Simulation summary

NbP (I41md, No. 109), free-standing 1.09 nm thick (112) film, [1-10] transport at 300 K, asymmetrically terminated film of 10 atomic planes, Nb-terminated top side decorated with ordered H adatoms at an areal density of 3.4 nm⁻² by PBEsol on rescaled r²SCAN geometries (remark: not checked against measurements; functionals differ widely on its moments) -> ballistic conductance per unit width G/W 3.01 G₀/nm, area-normalized ballistic conductance 0.215 ×10¹⁵ S/m², ballistic G/A as a fraction of the bulk value 2.99, ratio of electrical conductivity to that of the bulk for a common constant relaxation time 1.26, ballistic conductance ratio G/G_clean (same crystallographic direction) 0.817
TiSi2 (Fddd), free-standing 1.24 nm thick (111) film, with a the shortest axis and c the longest, 20 atomic layers, both faces Si-terminated and cut 0.28 Å above the next Si layer, with 4.4 O atoms/nm² adsorbed in an ordered layer on the top face, 300 K, current along [1-10] by r²SCAN (remark: not checked against measurements; partly reconstructed from the ideal cut) -> ballistic conductance per unit width for a Fermi level shift of -0.2 eV 7.28 G₀/nm, ballistic conductance per unit width for a Fermi level shift of -0.1 eV 6.66 G₀/nm, ballistic conductance per unit width for a Fermi level shift of +0.1 eV 6.07 G₀/nm, ballistic conductance per unit width for a Fermi level shift of +0.2 eV 5.14 G₀/nm